Within r2SCAN meta-GGA, monoclinic Cu2NiGeS4 in C2, No. 5 is found to have a bulk modulus K of 84 GPa.
tetragonal Co2MnGe in P4/mmm, No. 123 was studied in r2SCAN meta-GGA, where its ρλ along the worst axis equals 18.0 ×10⁻¹⁶ Ω m² and its current spin polarization equals 100 %.